First-principles data

Crystal	Symmetry	System	Method	Substitution energy [eV]
Ba4ZnIn2	I4/mmm	gallium dopant on an indium site (GaIn), sublattice concentration 1/8	HSE	0.3